Calculated properties

YMg3Pd (P21/m) was studied in r2SCAN, where its calculated band gap Eg equals 0.00 eV.
LiSeH·H2O (C2/m) was studied in HSE06, where its calculated Eg^dir equals 4.59 eV and its calculated energy gap including spin-orbit interaction equals 4.56 eV.
Within r²SCAN + spin-orbit coupling, Cl2 Hg1 I1 Tl1 (P2_1/m) is found to have a magnitude of the valence-band spin splitting of 0.00 meV, a valence-band spin-splitting coefficient α of 0.00 eV Å, a spin splitting ΔCB of 0.00 meV and a CB spin-splitting coefficient α of 0.00 eV Å.
As4 Hf1 Y3 (Cmmm) was studied in r2SCAN, where its reflectance at a wavelength of 450 nm equals 40 %, its reflectance at a wavelength of 550 nm equals 38 %, its reflectance at a wavelength of 633 nm equals 34 % and its reflectance at a wavelength of 650 nm equals 34 %.
Within r²SCAN shifted to the HSE06 gap, Na1 O6 Rb3 Te2 (P-3m1) is found to have a direct absorption onset at α = 1 μm⁻¹ of 4.71 eV, a calculated absorption edge offset above Eg of 0.18 eV, a direct absorption onset at α = 10 μm⁻¹ of 4.81 eV, an absorption coefficient at 589 nm from direct transitions of 0.00 per μm and a theoretical maximum power conversion efficiency of a 0.5 μm thick solar cell from direct absorption of 0.0 %.
Within r2SCAN, Ge1 Rh5 Ta2 (Pbam) is found to have a density of states at the Fermi energy of 0.66 per eV per atom.
Within r2SCAN, Al3 Ru1 Si2 Y3 (P-62m) is found to have an average Bader charge of Y of 1.60 e, an average Bader charge of Ru of -3.56 e, an average Bader charge of Al of 1.11 e and an average Bader charge of Si of -2.30 e.
Ba1 Gd1 N7 Si4 (P6_3mc) was studied in r²SCAN shifted to the HSE06 gap, where its static index of refraction (electronic only) equals 2.17, its high-frequency dielectric constant equals 4.70, its n(589 nm) equals 2.22, its Δn (long-wavelength limit) equals 0.007, its optical anisotropy Δn (589 nm) equals 0.009 and its Abbe number Vd equals 33.
Co1 Fe5 O24 P6 (R3) was studied in r²SCAN+U, where its average volume per atom equals 11.8 Å3/atom.
Within r²SCAN+U, Al2 Fe1 O8 Te1 (Cmmm) is found to have a Pugh ratio (K/G) of 1.57, a longitudinal wave velocity of 8.83 km/s, a transverse elastic wave velocity vt of 5.18 km/s, a Debye-averaged speed of sound of 5.74 km/s, a Debye temperature of 807 K and a κ_min of 2.4 W/m-K.
As2 Ra1 Zn2 (I4/mmm) was studied in r2SCAN, where its n(Zn 3d) per atom summed over filled states equals 10, its centre of gravity of the occupied Zn 3d states with respect to the top of the valence band equals -7.47 eV, its n(As 4s) per atom summed over filled states equals 1.8, its centre of gravity of the occupied As 4s states with respect to the top of the valence band equals -10.74 eV, its n(As 4p) per atom summed over filled states equals 4.8 and its centre of gravity of the occupied As 4p states with respect to the top of the valence band equals -2.68 eV.
Within r2SCAN, TaNi4B2 (Cmmm) is found to have a n(Ta 5d) per atom summed over filled states of 3.9, an occupied Ta 5d band center relative to the Fermi level of -3.73 eV, a n(Ni 3d) per atom summed over filled states of 8.8, an occupied Ni 3d band center relative to the Fermi level of -2.42 eV, a n(B 2p) per atom summed over filled states of 2.8 and an occupied B 2p band center relative to the Fermi level of -4.82 eV.
Within r²SCAN+U+rVV10, Br6 K1 V1 Y1 (P-31c) is found to have a centre of gravity of the occupied Br 4p states with respect to the top of the valence band of -2.77 eV.
HfZrPd2Sn2 (Pm) was studied in r2SCAN, where its hole effective mass along [010] equals 0.70 m₀, its effective hole mass 17° away from the [10−1] direction equals 0.71 m₀ and its effective hole mass 6° away from the [101] direction equals 0.73 m₀.
Li2 S4 Th1 Tl2 (C2/m) was studied in r²SCAN shifted to the HSE06 gap, where its refractive index at 589 nm for light polarized at 28° to a equals 2.64, its refractive index along the b axis at 589 nm equals 2.71 and its index of refraction at 589 nm for light polarized 49° from the c-axis equals 2.79.
Within r2SCAN, K2CuP2O7 (P-421m) is found to have a total magnetic moment per atom of 0.00 Bohr magnetons per atom.
Within r2SCAN, Zr3Ir2PdZnGa2 (Amm2) is found to have a stiffness matrix element C11 of 170 GPa, a stiffness matrix element C12 of 145 GPa, a stiffness matrix element C13 of 142 GPa, a stiffness matrix element C22 of 254 GPa, a stiffness matrix element C23 of 118 GPa and a stiffness matrix element C33 of 260 GPa.
Ag1 Ba1 In2 Sn1 (Imm2) was studied in r2SCAN, where its (ρλ)_max (worst transport axis) equals 39.3 ×10⁻¹⁶ Ω m².
Zn2SnSb2 (I4cm) was studied in r²SCAN+rVV10, where its stiffness matrix element C11 equals 94.8 GPa, its stiffness matrix element C12 equals 28.5 GPa, its stiffness matrix element C13 equals 39.4 GPa, its stiffness matrix element C33 equals 75.5 GPa, its stiffness matrix element C44 equals 22.1 GPa and its stiffness matrix element C66 equals 29.0 GPa.
Within r2SCAN, Ge2 Ni2 Zn1 (P-3m1) is found to have a mean atoms-in-molecules (AIM) basin volume for Ni of 12.2 Å3, a mean atoms-in-molecules (AIM) basin volume for Zn of 12.3 Å3 and a mean atoms-in-molecules (AIM) basin volume for Ge of 16.0 Å3.
Ag4 Ba2 Ge3 Sn1 (P-4m2) was studied in r2SCAN, where its 400–700 nm absorption cross section per volume of a sphere in water in the small-particle limit equals 26 μm²/μm³ and its 700–1350 nm absorption cross section per volume of a sphere in water in the small-particle limit equals 7.1 μm²/μm³.
Cu1 Ni5 Ti6 (P-1) was studied in r2SCAN, where its density of states at the Fermi energy equals 0.78 per eV per atom.
Within r2SCAN, V2Rh3Cu (Cmmm) is found to have a V-3d N(EF) per eV per V atom of 0.92, a Rh-4d N(EF) per eV per Rh atom of 0.40 and a Cu-3d N(EF) per eV per Cu atom of 0.15.
Within r2SCAN, Zr4CuC2N (R-3m) is found to have a Vzz at the Cu nucleus of -2.92 ×10²¹ V/m², an EFG asymmetry parameter η at the Cu site of 0.00, a magnitude of e²qQ/h at the Cu site of 15.5 MHz, a maximum copper nuclear quadrupole resonance (NQR) frequency of 7.77 MHz, a Vzz at the C nucleus of 0.16 ×10²¹ V/m² and an EFG asymmetry parameter η at the C site of 0.00.